Simulation summary

According to r2SCAN, Li12Mg5Zn4S15 (Imm2) has a net magnetic moment of 0.00 μB per atom.